Simulation summary

K-site-substituted KTaO3 in the perovskite structure (4 Na per 8 f.u.) (single SQS, fully relaxed, space group Pmm2, pseudocubic a ≤ b ≤ c) was studied in r2SCAN+rVV10 (remark: not checked against measurements; functionals give different space groups; includes local shifts around the defects), where its mean Ta polar displacement along the a axis equals 0.000 Å, its b component of the average Ta polar displacement equals 0.000 Å and its average c-axis polar displacement of tantalum atoms equals 0.003 Å.